Compound  Symmetry  Functional  Mean electron mass [electron masses]
Sn4SiS6  Cc, No. 9  r²SCAN+rVV10  1.20
OsOBrCl  Imm2  r²SCAN+rVV10  0.33
TlAg2AsCl6  R3, No. 146  r²SCAN+rVV10  1.40
GaRhO3  R-3, No. 148  r²SCAN  0.95